[r2SCAN+rVV10] SrMg₂As₂ (space group #164): quadrupole coupling size (Mg) = 0.767 MHz, highest NQR line (Mg) = 0.230 MHz, field gradient Vzz (As) = 0.32 ×10²¹ V/m², field gradient's asymmetry (As) = 0.00, quadrupole coupling size (As) = 2.41 MHz, highest NQR line (As) = 1.21 MHz
[r2SCAN+rVV10] C₂₆H₂₀B₂Br₂N₄O₄ (space group #2): quadrupole coupling size (Br) = 530 MHz, highest NQR line (Br) = 265 MHz